DFT results

ScTiV2P2 (I4mm) / GGA-PBEsol / lowest optical-branch frequency at the BZ center (negative for an imaginary mode) 191.8 cm^-1
Hg7S3Te4 (Imm2) / Stillinger-Weber (force field) / lowest optical-branch frequency at the BZ center (negative for an imaginary mode) 26.04 cm^-1
Rh2AlSi2 (P-3m1), at the lattice parameters of Ni2AlSi2 / HSE / lowest optical-branch frequency at the BZ center (negative for an imaginary mode) 200.7 cm^-1
KLiO (P4/nmm) / GGA-PBEsol / lowest optical-branch frequency at the BZ center (negative for an imaginary mode) 124.9 cm^-1 / ε_∞ (isotropic average) 3.214 / zero-frequency electronic refractive index (directional average) 1.793 / linear birefringence (e-ray index minus o-ray index) 0.021
CV2 (P-3m1) / GGA-PBEsol / lowest optical-branch frequency at the BZ center (negative for an imaginary mode) 225.0 cm^-1
LaNi3Zn2 (Cmmm) / MACE-MPA-0 (machine-learned potential) / lowest optical-branch frequency at the BZ center (negative for an imaginary mode) 75.68 cm^-1
V4GaSiC2 (P-6m2) / PET-OMat-S (machine-learned potential) / lowest optical-branch frequency at the BZ center (negative for an imaginary mode) 114.5 cm^-1
In3Al2AsSb4 (R3m), at 4.5 GPa / SevenNet-l3i5 (machine-learned potential) / lowest optical-branch frequency at the BZ center (negative for an imaginary mode) 11.36 cm^-1
NiCu2 (I4/mmm), -2.4% strain along the [110] axis, no transverse cell relaxation / optPBE-vdW / lowest optical-branch frequency at the BZ center (negative for an imaginary mode) 151.8 cm^-1
KTlI2 (R3m) / PET-OMat-S (machine-learned potential) / lowest optical-branch frequency at the BZ center (negative for an imaginary mode) 34.73 cm^-1
CsNaCdS2 (I-4m2) / r²SCAN / lowest optical-branch frequency at the BZ center (negative for an imaginary mode) 42.08 cm^-1 / ε_∞ (isotropic average) 4.187 / zero-frequency electronic refractive index (directional average) 2.046 / linear birefringence (e-ray index minus o-ray index) -0.151
Mo2SSeTe2 (R3m), +2.4% biaxial strain in the (0001) plane, other dimensions held / rVV10 / lowest optical-branch frequency at the BZ center (negative for an imaginary mode) 22.96 cm^-1
BAl4N2As3 (I-4m2) / HSE / lowest optical-branch frequency at the BZ center (negative for an imaginary mode) 87.82 cm^-1
Zn2Sc2Zr (I4/mmm) / GGA-PBEsol / lowest optical-branch frequency at the BZ center (negative for an imaginary mode) 99.24 cm^-1 / basal-plane resistivity due to electron-phonon scattering at 300 K 40.85 micro-ohm cm / phonon-limited resistivity along the c axis at 300 K 65.05 micro-ohm cm / electronic mean free path ℓ at 300 K 3.781 nm
CuBS2 (I-42d), +0.5% uniaxial strain along [110] / r²SCAN / lowest optical-branch frequency at the BZ center (negative for an imaginary mode) 102.3 cm^-1 / ε_∞ (isotropic average) 7.771 / zero-frequency electronic refractive index (directional average) 2.788
LuNi2Si2 (I4/mmm), +1% uniaxial strain along [100] / PET-OMat-S (machine-learned potential) / lowest optical-branch frequency at the BZ center (negative for an imaginary mode) 132.7 cm^-1
CaZn4 (I4/mmm) / PET-MAD-S 1.6 (machine-learned potential) (remark: doubtful: it relaxed to a cell whose proportions differ from the given one's by over 8%) / lowest optical-branch frequency at the BZ center (negative for an imaginary mode) 69.79 cm^-1
orthorhombic nickel monosilicide (Pnma), under uniaxial strain of -2% in the [100] direction / GGA-PBEsol / lowest optical-branch frequency at the BZ center (negative for an imaginary mode) 153.3 cm^-1
NbMoSi2 (Imm2) / GGA-PBEsol / lowest optical-branch frequency at the BZ center (negative for an imaginary mode) 164.3 cm^-1 / dimensionless electron–phonon coupling λ_el-ph 0.482 / electronic mean free path ℓ at 300 K 4.746 nm
LaY2ZrO (P4/mmm) / GGA-PBEsol / lowest optical-branch frequency at the BZ center (negative for an imaginary mode) 100.8 cm^-1 / basal-plane resistivity due to electron-phonon scattering at 300 K 49.86 micro-ohm cm / phonon-limited resistivity along the c axis at 300 K 38.27 micro-ohm cm / dimensionless electron–phonon coupling λ_el-ph 0.477 / electronic mean free path ℓ at 300 K 3.607 nm
YTiPdCu (F-43m) / HISS / lowest optical-branch frequency at the BZ center (negative for an imaginary mode) 79.80 cm^-1
AuAsTe4 (C2/m), pressure: 1.5 GPa / PET-OMat-S (machine-learned potential) / lowest optical-branch frequency at the BZ center (negative for an imaginary mode) 43.68 cm^-1
Sr2ZrSnO6 (C2/m) / rigid-ion Morse (force field) / lowest optical-branch frequency at the BZ center (negative for an imaginary mode) 46.02 cm^-1
VB2 (R-3m), +0.8% uniaxial strain along [0001] / GGA-PBEsol / lowest optical-branch frequency at the BZ center (negative for an imaginary mode) 283.6 cm^-1